DFT results

Q: What does GGA-PBEsol give for the (001) surface plane of potassium lithium copper bromide KLiCu2Br4 (I222) (8.3 Å film)?
A: The calculated band gap Eg is 2.38 eV.

Task: estimate the r2SCAN+rVV10 result for a neutral nickel vacancy in barium nickel oxide Ba4NiO6 (R-3c) (44-atom cell).
Answer: net spin magnetization integrated over the cell 4 Bohr magnetons and highest spin moment of any atom 0.198 Bohr magnetons

Task: estimate the r2SCAN+rVV10 result for Zr substituting for Sb (next to 6 Se) in Sb2Se2Te (R3m) (1 in 14).
Answer: calculated largest gap near EF 0.600 eV and calculated gap between the highest occupied and lowest unoccupied levels 0.000 eV

Q: What does HSE give for MoP2 (Cmc21)?
A: The density of states N(E) averaged over approximately EF ± 0.4 eV is 0.116 states/eV per atom.

Q: What does r²SCAN give for a gallium atom occupying an aluminum lattice site in indium aluminum arsenide In5AlAs6 (C2) (1 in 4)?
A: The substitution energy E_sub is 0.40 eV.

Task: estimate the HSE12 result for Co2Pt3Cu (P4/mmm).
Answer: calculated band gap Eg 0.00 eV

Q: What does GGA-PBEsol give for Ba2La4Sb3O2 (I4/mmm)?
A: The V/N is 29.5 Å³ per atom.

Task: estimate the HSE result for the (110) surface plane of cesium tin antimonide CsSnSb (C2/m) (8.4 Å film).
Answer: IP 3.77 eV

Task: estimate the HSE result for B3PAsSb(010) surface (Cm) (5.1 Å film).
Answer: calculated band gap Eg 0.00 eV

Q: What does optPBE-vdW give for manganese sulfide (Cmc2_1)?
A: The highest spin moment of any atom is 3.870 Bohr magnetons.
In the lab, MnS (α, Fm-3m) shows an ordered moment of 5 μB (for Mn, low temperature, neutron diffraction).

Task: estimate the SevenNet-l3i5 (machine-learned potential) result for Pd8Sn (I4/mmm).
Answer: V/N 16.0 Å³ per atom

Q: What does r²SCAN give for intermetallic RuCuAl3(110) surface (I4mm) (4.4 Å film)?
A: The E_vac − EF is 4.60 eV.

Task: estimate the DFT-LDA result for an antimony atom occupying a cobalt lattice site in C15 TaCo2 (Fd-3m) (1 in 16).
Answer: density of states N(E) averaged over approximately EF ± 0.4 eV 1.439 states/eV per atom, net spin magnetization integrated over the cell 0.001 Bohr magnetons and highest spin moment of any atom 0.001 Bohr magnetons

Task: estimate the HSE result for a neutral silicon vacancy (site 2 of 3) in calcium rhodium aluminum silicide Ca2Rh3AlSi4 (P-4m2) (30-atom cell, from the pure elements) (remark: doubtful: it includes the strain energy of another functional's geometry).
Answer: formation energy E_f 1.67 eV

Q: What does HSE give for a zinc atom occupying an aluminum lattice site (site 2 of 2) in indium gallium aluminum arsenide In3GaAl2As6 (Pm) (1 in 4)?
A: The calculated largest gap near EF is 1.005 eV and the calculated gap between the highest occupied and lowest unoccupied levels is 0.000 eV.

Task: estimate the r²SCAN result for the (11-20) surface plane of lithium barium phosphide LiBaP (P-6m2) (8.7 Å film).
Answer: surface energy 0.72 J/m2